| Formula | Case | Method | Remark | Total sulfur spin population [electrons] | Total silicon spin population [electrons] | Total zinc spin population [electrons] |
|---|---|---|---|---|---|---|
| elemental silicon | substitutional S adjacent to substitutional Zn (SSi–ZnSi), q = +1, S = 1/2, approximate Cs symmetry | HSE | probably depends on the cell's size | 0.01 | 0.88 | 0.12 |